Calculated properties

CsNaSbCl$_{6}$ [P312, #149] by r²SCAN+rVV10 => electron effective mass m* 46.00 mₑ
HoPdAl [Pnma, #62] by r2SCAN => hyperbolic window width 0.00 eV, average imaginary part of the interband relative permittivity (800–2500 nm) 36
BaErF$_{5}$ [C2/c, #15] by r2SCAN => average Bader volume per Ba atom 22.8 Å^3, average Bader volume per Er atom 11.8 Å^3, average Bader volume per F atom 13.6 Å^3
Nb$_{5}$Cu$_{4}$Si$_{4}$ [I4/m, #87] by r2SCAN => shear modulus G 108 GPa, modulus of elasticity in tension 274 GPa, Poisson coefficient 0.27, ρ$_{calc}$ 7.42 g/cm^3, bulk modulus B 194 GPa, universal elastic anisotropy index 0.20